Q: What does TASK give for a Ga vacancy near the interface of Al2O3 on GaN(0001) (6.1 Å into the GaN from interface 1, the Ga face, (0001), of GaN against Al2O3, at a site bonded to 4 N) (remark: one site in one model; one charge is only metastable; the defect moves or rebonds away from this site; the same calculation in HSE06 missed its lab check)?
A: The defect transition level (+4/+3) above E_V of GaN is -0.67 eV.